formula, symmetry, method, computed Eg [eV]
rhombohedral RhCu, R-3m, HSE06, 0.0
monoclinic Ba4InIr3O12, C2/m, HSE06, 0.9
FrBiTe2, R-3m, HSE06, 1.5
orthorhombic MnCrSb2O8, Cmmm, HSE06, 2.9